According to DFT-r2SCAN, a Se–H defect pair (Se_Si–H_i) in diamond cubic silicon in Fd-3m, #227 (in its lowest form at each charge) has a (0/+1) thermodynamic transition level above the valence band edge of 0.77 eV, a rate of change with pressure of ET − EV for the (+1/0) level of -7 meV/GPa and a ∂(E_CBM − ε(+1/0))/∂P of -11 meV/GPa.